First-principles data

optB88-vdW//rev-vdW-DF2 predicts that the fragmentation of Ni(CH3N(CH2)CH2CH2N(CH3)CH3)Cl2 into NiCl2 and CH3N(CH2)CH2CH2N(CH3)CH3 (all adsorbed) on the aluminum-terminated (100) facet of NiAl (remark: this method puts whole depositions too far uphill) has a reaction energy for separately adsorbed reactants and products of 0.20 eV.

RPBE//rev-vdW-DF2 predicts that CH3C(O)CHC(CH2)O on Al/Cu-terminated η2-CuAl(001) (axis setting b < c < a) (remark: the same calculation in rev-vdW-DF2 missed its lab check) has a reaction energy to form it from the gases CH4, H2O and H2 of 4.59 eV.

rev-vdW-DF2//r2SCAN+rVV10 gives the removal of one surface atom as H2O(g) on HF-covered hexagonal La2O3(0001) (11.6 HF per nm², starting from the bare surface) (1.20 nm² surface cell) (remark: not checked against measurements; a rebuilt layer, which a real surface needn't reach; an upper bound) a lowest-energy removal cost among the sites examined, any ligands taken off the surface of 0.92 eV.

r²SCAN predicts that Ti diffusion along the coincidence interface of Cu(111) with Ta-terminated WC-type TaN(0001) (matched at 4:3 surface cells, rotated by 30°, TaN strained by -0.6% and -0.6%) (remark: this method missed its lab check; an idealized interface) has a relative energy of substitutional Ti, referenced to the most stable Ti state there of 0.00 eV and an energy of substitutional Ti paired with an Cu-site vacancy, relative to the lowest-energy Ti state there of 0.58 eV.